RPBE on rescaled r2SCAN geometries run on Ir [Fm-3m, no. 225], cleavage through a sheet of Fe on Ir sites in the (111) plane, iron sheet concentration 3.91/nm², equivalent to 1 in every 4 primitive planar cells, neutral supercell, split at an interlayer distance of 2.22 Å (remark: not checked against measurements) finished: change in work of separation per Fe solute atom vs. the undoped crystal, without surface relaxation = 0.13 eV, maximum traction under rigid separation (estimated at the r2SCAN peak-traction opening) = 36.5 GPa, relative change in cohesive strength vs. the pure crystal (estimated at the r2SCAN peak-stress separation) = -2.3 %